DFT results

- ferroelectric LiNbO3 (space group R3c, no. 161), ε_biax = +3% in the (11-20) plane, all other strains zero: PET-OMat-S (machine-learned potential) strain energy 13.89 meV/atom, mean in-plane normal stress in the tension-positive convention 6.159 GPa
- InGaSe2 (indium gallium selenide), two-dimensional crystal, +3.2% uniaxial strain along the shortest lattice vector, other dimensions fixed: GGA-PBEsol strain energy 6.280 meV/atom, uniaxial membrane stress (negative in compression) 1.777 N/m
- Fe4Co (space group R-3m), -1.2% biaxial strain in the (0001) plane: PET-MAD-S 1.6 (machine-learned potential) strain energy 5.653 meV/atom, mean in-plane normal stress in the tension-positive convention -7.906 GPa
- BP (space group P63/mmc), -1% uniaxial strain along [1-100]: LDA strain energy 1.985 meV/atom, axial stress under uniaxial loading (tensile positive) -3.986 GPa
- HfZr3Se8 (space group P-3m1), +1.6% biaxial strain in the (0001) plane: PET-OMat-S+D3(BJ) (machine-learned potential) strain energy 5.109 meV/atom, mean in-plane normal stress in the tension-positive convention 2.028 GPa
- PbSn4SeTe4 (space group I4/mmm, no. 139), +2% equibiaxial strain in (001): MACE-MPA-0 (machine-learned potential) strain energy 7.798 meV/atom, mean in-plane normal stress in the tension-positive convention 1.851 GPa
- GeSi5C6 (space group P3m1, no. 156), -3% equibiaxial strain in (0001): GGA-PBE strain energy 36.12 meV/atom, mean in-plane normal stress in the tension-positive convention -18.95 GPa
- MoN (molybdenum nitride) (space group P63/mmc, no. 194), +1.6% strain applied along the [0001] axis: GGA-PBEsol strain energy 5.316 meV/atom, axial stress under uniaxial loading (tensile positive) 10.84 GPa
- 14H-SiC, -3% equibiaxial strain in (10-10): MACE-MPA-0 (machine-learned potential) strain energy 32.48 meV/atom, mean in-plane normal stress in the tension-positive convention -17.32 GPa
- Mn2TeSe (space group R-3m, no. 166), [11-20], [0001] shear strain component = +3%: MACE-MPA-0 (machine-learned potential) strain energy 1.951 meV/atom, shear stress 0.948 GPa
- GaAl2N3 (gallium aluminum nitride) (space group P3m1, no. 156), ε_biax = +1% in the (0001) plane, all other strains zero: PET-MAD-S 1.6 (machine-learned potential) strain energy 3.204 meV/atom, mean in-plane normal stress in the tension-positive convention 4.682 GPa
- SrPbZrTiO6 (space group P4mm, no. 99), +3% strain along the [001] axis, no transverse cell relaxation: GGA-PBEsol strain energy 4.310 meV/atom, axial stress under uniaxial loading (tensile positive) 3.486 GPa
- Ta3WC2N2 (space group Cm, no. 8), -2.4% equibiaxial strain in (100): PET-OMAD-S (machine-learned potential) strain energy 26.96 meV/atom, mean in-plane normal stress in the tension-positive convention -17.79 GPa
- Mg3ZnO4 (magnesium zinc oxide) (space group Imm2, no. 44), -2% strain applied along the [100] axis: MACE-MPA-0 (machine-learned potential) strain energy 1.236 meV/atom, axial stress under uniaxial loading (tensile positive) -1.796 GPa
- ferroelectric NaNO2, [001], [100] shear strain component = +4.5%: PET-MAD-S 1.6 (machine-learned potential) strain energy 0.706 meV/atom, shear stress 0.334 GPa
- Y2Ni2BiSb (space group R3m), +3% biaxial strain in the (0001) plane, other dimensions held: PET-OMat-S (machine-learned potential) strain energy 23.01 meV/atom, mean in-plane normal stress in the tension-positive convention 5.207 GPa
- Ti3Pb (space group P63/mmc), +3.6% biaxial strain in the (0001) plane: SevenNet-0 (machine-learned potential) strain energy 17.11 meV/atom, mean in-plane normal stress in the tension-positive convention 3.870 GPa
- 2H-SnS2 (space group P-3m1, no. 164), [11-20], [0001] shear strain component = +2.25%: revTPSS (remark: doubtful: it includes the strain energy of another functional's geometry) strain energy 0.448 meV/atom
- tetragonal perovskite PbTiO3, +1.6% equibiaxial strain in (001): PBEsol+U strain energy 4.618 meV/atom, mean in-plane normal stress in the tension-positive convention 3.859 GPa
- Ti3MoSi3Ge (space group Pm, no. 6), -1.5% equibiaxial strain in (001): PET-MAD-S 1.6 (machine-learned potential) strain energy 5.542 meV/atom, mean in-plane normal stress in the tension-positive convention -4.041 GPa
- Ca4Bi2O (calcium bismuth oxide) (space group I4/mmm, no. 139), +3% strain applied along the [001] axis: MACE-MPA-0+D3(BJ) (machine-learned potential) strain energy 4.881 meV/atom, axial stress under uniaxial loading (tensile positive) 1.941 GPa
- ScSbGe2Te2 (space group P4mm, no. 99), ε_biax = +1% in the (001) plane, all other strains zero: PET-MAD-S 1.6 (machine-learned potential) strain energy 1.875 meV/atom, mean in-plane normal stress in the tension-positive convention 1.217 GPa
- Gd-Cu-Sn compound GdCuSn (space group P63mc, no. 186), +2% strain along the [1-100] axis, no transverse cell relaxation: MACE-MPA-0 (machine-learned potential) strain energy 3.924 meV/atom, axial stress under uniaxial loading (tensile positive) 2.746 GPa
- CdInAlO4 (cadmium indium aluminum oxide) (space group R3m, no. 160), +2% strain along the [11-20] axis, no transverse cell relaxation: GGA-PBEsol strain energy 2.893 meV/atom, axial stress under uniaxial loading (tensile positive) 4.083 GPa
- AlGaN2 (aluminum gallium nitride) (space group P4/mmm, no. 123), +1% strain along the [110] axis, no transverse cell relaxation: GGA-PBEsol strain energy 0.989 meV/atom, axial stress under uniaxial loading (tensile positive) 3.732 GPa
- LiAuI4 (lithium gold iodide) (space group P21/c, no. 14), ε_biax = +1.5% in the (001) plane, all other strains zero: PBE+D3(BJ) strain energy 1.756 meV/atom, mean in-plane normal stress in the tension-positive convention 0.607 GPa
- 2H-CuAlO2 (space group P63/mmc), -2.4% biaxial strain in the (0001) plane: GGA-PBE strain energy 12.95 meV/atom, mean in-plane normal stress in the tension-positive convention -8.860 GPa
- SnSiO4 (space group P2, no. 3), ε_biax = +2% in the (001) plane, all other strains zero: GGA-PBE strain energy 2.435 meV/atom, mean in-plane normal stress in the tension-positive convention 1.194 GPa
- orthorhombic PtSi (space group Pnma), +4.5% shear strain between [001] and [100]: CHGNet 0.3.0 (machine-learned potential) strain energy 2.985 meV/atom, shear stress 1.332 GPa
- m-ZrO2, ε_biax = -1.5% in the (010) plane, all other strains zero: rigid-ion Morse (force field) strain energy 6.418 meV/atom, mean in-plane normal stress in the tension-positive convention -6.163 GPa
- Ge7Si (space group P3m1, no. 156), -1.5% strain applied along the [11-20] axis: Tersoff (force field) strain energy 2.262 meV/atom, axial stress under uniaxial loading (tensile positive) -2.155 GPa
- Hf2Zr3O10 (hafnium zirconium oxide) (space group R-3m, no. 166), ε_biax = +3% in the (0001) plane, all other strains zero: SevenNet-l3i5 (machine-learned potential) strain energy 30.34 meV/atom, mean in-plane normal stress in the tension-positive convention 13.58 GPa